Simulation summary

Calculations on Ga3AlNP3 in #25 with PET-MAD-S 1.6 (machine-learned potential) yield a shear modulus (Hill average) of 61.33 GPa, a Young's modulus (Hill average) of 152.4 GPa, a Poisson's ratio (Hill average) of 0.242, a Vickers hardness (empirical estimate) of 9.261 GPa, a longitudinal speed of sound in a polycrystal of 6.709 km/s and a transverse speed of sound in a polycrystal of 3.913 km/s.

Calculations on AlB4N5 in I-4m2 with PET-MAD-S 1.6 (machine-learned potential) yield a shear modulus (Hill average) of 273.9 GPa, a Young's modulus (Hill average) of 637.9 GPa, an elastic constant C11 of 748.5 GPa, an elastic constant C12 of 18.54 GPa, an elastic constant C13 of 167.4 GPa and an elastic constant C33 of 651.9 GPa.

With PET-OMAD-S (machine-learned potential), we obtain for LuPt3B in #99 a shear modulus (Hill average) of 50.89 GPa, a Young's modulus (Hill average) of 140.2 GPa, an elastic constant C11 of 244.4 GPa, an elastic constant C12 of 174.6 GPa, an elastic constant C13 of 154.6 GPa and an elastic constant C33 of 251.1 GPa.

Calculations on Cu2CdSiS4 in #121 with MACE-MPA-0+D3(BJ) (machine-learned potential) yield a shear modulus (Hill average) of 25.49 GPa, a Young's modulus (Hill average) of 69.10 GPa, an elastic constant C11 of 106.7 GPa, an elastic constant C12 of 78.23 GPa, an elastic constant C13 of 67.63 GPa and an elastic constant C33 of 86.88 GPa.

With PET-MAD-S 1.6+D3(BJ) (machine-learned potential), we obtain for ordered Sc0.5In0.5N in #160 a shear modulus (Hill average) of 47.58 GPa, a Young's modulus (Hill average) of 128.1 GPa, an elastic constant C11 of 226.5 GPa, an elastic constant C12 of 106.3 GPa, an elastic constant C13 of 85.92 GPa and an elastic constant C33 of 237.5 GPa.

With PET-OMAD-S (machine-learned potential), we obtain for Sc3GeTe2 in #164 a shear modulus (Hill average) of 45.33 GPa, a Young's modulus (Hill average) of 111.6 GPa, an elastic constant C11 of 127.5 GPa, an elastic constant C12 of 30.49 GPa, an elastic constant C13 of 49.14 GPa and an elastic constant C33 of 108.4 GPa.

Calculations on Zr4PdPt3Ge4 in #215 with PET-MAD-S 1.6 (machine-learned potential) yield a shear modulus (Hill average) of 50.15 GPa, a Young's modulus (Hill average) of 134.6 GPa, an elastic constant C11 of 188.8 GPa, an elastic constant C12 of 118.8 GPa, an elastic constant C44 of 63.85 GPa and a Poisson's ratio (Hill average) of 0.342.

Calculations on V2Os in #164 with SevenNet-l3i5 (machine-learned potential) yield a shear modulus (Hill average) of 69.76 GPa, a Young's modulus (Hill average) of 192.6 GPa, an elastic constant C11 of 364.2 GPa, an elastic constant C12 of 222.1 GPa, an elastic constant C13 of 213.5 GPa and an elastic constant C33 of 393.3 GPa.

With MACE-MPA-0 (machine-learned potential), we obtain for CdHgZn2Se4 in #111 a shear modulus (Hill average) of 17.29 GPa, a Young's modulus (Hill average) of 46.19 GPa, an elastic constant C11 of 57.95 GPa, an elastic constant C12 of 39.81 GPa, an elastic constant C13 of 40.85 GPa and an elastic constant C33 of 63.37 GPa.

Calculations on HfCo3B in Pm-3m with MACE-MPA-0 (machine-learned potential) yield a shear modulus (Hill average) of 101.5 GPa, a Young's modulus (Hill average) of 262.3 GPa, an elastic constant C11 of 406.0 GPa, an elastic constant C12 of 111.8 GPa, an elastic constant C44 of 78.93 GPa and a Poisson's ratio (Hill average) of 0.292.

With PET-OMat-S (machine-learned potential), we obtain for CaMnCoP2 in #119 a shear modulus (Hill average) of 70.72 GPa, a Young's modulus (Hill average) of 160.9 GPa, an elastic constant C11 of 233.5 GPa, an elastic constant C12 of 59.75 GPa, an elastic constant C13 of 36.78 GPa and an elastic constant C33 of 65.18 GPa.

Calculations on AuCdGaTe3 in #8 with DFT-PBEsol yield a shear modulus (Hill average) of 16.96 GPa, a Young's modulus (Hill average) of 45.61 GPa, a Poisson's ratio (Hill average) of 0.345, a longitudinal speed of sound in a polycrystal of 3.251 km/s, a transverse speed of sound in a polycrystal of 1.581 km/s and an elastic Debye temperature of 168.2 K.